Simulation summary

HfO2 (polar orthorhombic, Pca2_1) co-doped with Y on 6.25% and Gd on 6.25% of cation sites, with charge-compensating vacancies on 3.12% of the O sublattice, stress-free, one quasi-random Hf28Y2Gd2O62 cell, single domain, axis 1 the long one and 3 along the polarization as counted from fluorite | HSE (remark: not checked against measurements) | d33: -0.9 pm/V | d31: -1.1 pm/V | d32: -2.0 pm/V | d15: 0.2 pm/V | d24: 6.9 pm/V | d33,f of a substrate-clamped film along the c axis: -1.83 pm/V